Task: estimate the DFT (r2SCAN) result for LaRu<sub>3</sub>GeSi [P6/mmm] (remark: doubtful: it includes the strain energy of another functional's geometry).
Answer: ΔE relative to the P-6c2 configuration -8.727 meV/atom